First-principles data

Q: What does LAK on r2SCAN geometries give for an O atom (bonded to 3 Zn; to 4 Zn without the defect; 1.63 Å from the defect) at interstitial H (charge -1; as a hydroxyl; nearest metals Zn at 2.5 Å, Zn at 2.5 Å, Zn at 2.6 Å, Ga at 2.7 Å and In at 2.8 Å) in amorphous In-Ga-Zn-O (In:Ga:Zn = 1:1:2) (remark: such values missed their lab check; a learned potential made the glass; metals trap two of the electrons, and in HSE06 such forms are almost never as stable as charge +1; includes a lasting rearrangement of the glass)?
A: The nuclear quadrupole coupling constant C_Q of ¹⁷O is -2.68 MHz.

Task: estimate the HSE06-D3(BJ)//r2SCAN+rVV10 result for the reaction SiMe3(NMe2) → SiMe3* + NMe2* (dissociative adsorption) on clean alpha-Al2O3 (0001) (surface supercell of 1.37 nm²) (remark: not checked against measurements).
Answer: E_ads before reaction (negative = bound) -2.55 eV, reaction energy with the separated reactants as the zero of energy, to the product -1.52 eV and best-site reaction energy, separated reactants to product (best of the sites found) -1.66 eV

Task: estimate the HSE06 ΔSCF on r2SCAN geometries result for the vacancy-Al pair (V_Zn–Al_Zn) in GaInO4Zn (space group P2/m) (Ga and Zn ordered in rows, charge -1, atom: Al with 5 O at 1.81 to 1.97 Å, part of the defect) (remark: such values missed their lab check, which had only other elements).
Answer: Al 2p binding energy minus that of aluminum substituting for gallium in charge state 0 -0.20 eV

Task: estimate the ωB97M-V//PBE0-D3(BJ) result for the gas-phase reaction W(NtBu)2(OiPr)2 → W(NtBu)2(OH)(OiPr) + propene (remark: not checked against measurements).
Answer: enthalpy of activation at 298 K (one step) 245.0 kJ mol⁻¹, Gibbs free energy of activation at 298 K and 1 bar (one step) 242 kJ mol⁻¹, Gibbs free energy of activation at 500 K and 1 bar (one step) 240 kJ mol⁻¹ and Gibbs free energy of activation at 700 K and 1 bar (one step) 238 kJ mol⁻¹

Q: What does scalar-relativistic LDA give for a neutral Na atom interacting with a neutral Ag atom in vacuum (lowest-energy electronic solution found, vs. two non-interacting atoms) (remark: not checked against measurements)?
A: The two-body interaction energy at 1.8 Å separation is 0.925 eV, the two-body interaction energy at 2 Å separation is -0.804 eV and the two-body interaction energy at 2.2 Å separation is -1.592 eV.

Task: estimate the rev-vdW-DF2 result for SiFI adsorbed at the (011) face of IrSi with Si termination (axis convention b < a < c).
Answer: shortest Si-Ir distance (adsorbate Si, surface Ir) 2.31 Å, shortest I-Si distance (adsorbate I, surface Si) 2.79 Å, F–Si bond distance in the adsorbate 1.61 Å and Si–I bond distance in the adsorbate 2.64 Å

Task: estimate the r2SCAN+rVV10//rev-vdW-DF2 result for the step in which adsorbed CH2CH(CH)O and adsorbed O react to give adsorbed CH2CH(C)O and adsorbed OH on Rh(211) (remark: not checked against measurements; the slab's lower magnetic state isn't used).
Answer: Δ_rE for separately adsorbed species -0.58 eV

Task: estimate the hybrid DFT (HSE06) result for C in an interstitial position in wurtzite InN (space group P63mc) (Δμ_i = 0 for all elements, relative to the elemental phases) (remark: an unsure finite-size correction; a lower state may be missing; not checked against measurements).
Answer: defect formation energy with E_F halfway between the VBM and CBM 0.75 eV, lowest-formation-energy charge state at midgap 4 e and charge-state +4 formation energy (E_F at the VB maximum) -0.61 eV

Task: estimate the r2SCAN+rVV10 result for a fully strained (unrelaxed in-plane) epitaxial Ni layer on Nb(110) (θ = 1 ML).
Answer: work function 4.20 eV, d_min(first layer–Nb_sub) 2.46 Å, mean Bader charge per first-layer atom -0.43 e, size of the outermost atomic layer's Hirshfeld spin moment, per atom 0.00 μ_B and d-band centre of the outermost atomic layer, referenced to the Fermi energy -1.24 eV

Q: What does r2SCAN+rVV10 give for the reaction [C6H17N2Si]* + Ru(dmbd)(CO)3 → [C6H17N2Si]Ru(dmbd)(CO)2* + CO (Ru(dmbd)(CO)3 = tricarbonyl(2,3-dimethylbutadiene)ruthenium) at a full inhibitor layer of bis(dimethylamino)dimethylsilane (bound by SiMe2(NMe2)2 → SiC6H17N2* + ½ H2; 1.9 per nm²) on pristine Ru(0001) (supercell area of 1.57 nm²) (remark: not checked against measurements)?
A: The reaction energy with the products still adsorbed, referenced to the separated reactants is 0.72 eV and the reaction energy from the separated reactants to the separated products is 0.93 eV.

Task: estimate the r2SCAN+rVV10 result for PCl3 adsorbed on (2×1)-reconstructed Si0.5Ge0.5(100) with each dimer atom capped by one H (supercell area of 1.22 nm²) (remark: not checked against measurements; one random arrangement of the alloy).
Answer: adsorption energy for molecular (undissociated) adsorption, negative if favourable -0.33 eV

Task: estimate the rev-vdW-DF2 result for In_Cu in Cu(111) (site depth 4.1 Å) (remark: this method missed its lab check on pure metals).
Answer: E_subst for In replacing Cu, with μ(In) = E(InH3, gas) − (3/2)E(H2, gas) and μ(Cu) = E(solid Cu) per atom -1.66 eV